DFT results

Formula & Symmetry & Method & Result \\
\hline
Na$_3$Co(AsO$_4$)(CO$_3$) & P2$_1$ & r2SCAN+U shifted to the HSE06 gap & onset of direct absorption at 1 per μm 4.61 eV; calculated onset above band gap 0.05 eV; onset of direct absorption at 10 per μm 6.14 eV; direct absorption at 589 nm 0.00 per μm; efficiency of an ideal solar cell 0.5 μm thick by direct absorption 0.0 % \\
Sr$_3$FeTa$_2$O$_9$ & C2/m & r2SCAN+U & electron mass (at 2° from c) 1.1 m_e; electron mass (across that direction) 0.75 m_e \\